Task: estimate the r²SCAN on HSE06 geometries result for Ca on Ga's site next to a vacancy of N in wurtzite GaN [P63mc] (charge +1, spin 1/2, about Cs symmetry, nucleus: Ga with 4 N at 1.93 to 1.99 Å, 3.04 Å from the atom with the most spin, mean of 2 alike).
Answer: quadrupole coupling eQVzz/h of ⁶⁹Ga 12.9 MHz and net spin on the atom (in its Voronoi cell) 0.005 electrons